Calculated properties

When orthorhombic K2Cd2Si2O7 [C2221, no. 20] is calculated with PBE0, the low-frequency dielectric constant is 7.2.